* orthorhombic Hf3AlC (Cmcm, No. 63): PET-OMat-S (machine-learned potential) formation energy from the elements -0.63 eV/atom
* orthorhombic GeSn3TeSe3 (Imma, No. 74), Imma configuration, 50% heteroatomic pairs: SG4 (remark: doubtful: it includes the strain energy of another functional's geometry) formation energy from the elements -0.33 eV/atom
* V6NiPd (Pm-3): DFT-HSE06 (remark: doubtful: it includes the strain energy of another functional's geometry) formation energy from the elements -0.15 eV/atom
* hexagonal Co7Ge3Si (P-6m2, No. 187): DFT-r2SCAN (remark: doubtful) formation energy from the elements -0.04 eV/atom